DFT results

Calculations on Cu2CdGeS4 [I-42m] with r²SCAN yield an effective mass of electrons of 0.16 m₀.
With r2SCAN+rVV10, we obtain for triclinic (C6H10O4N2)Cl2 [P-1] an effective mass of electrons of 3.00 m₀.